Formula; System; Functional; Remark; Bond length N-F [Å]; Bond length N-Al (to the surface) [Å]; Height above the adsorbate-free surface's top heavy atom [Å]
clean α-Al₂O₃(0001); N atom (bonded to 3 F, and to Al of the surface) of intact adsorbed NF3, coverage 0.73 per nm²; r2SCAN+rVV10; at best metastable, as a reacted form is lower; 1.36; 2.15; 2.3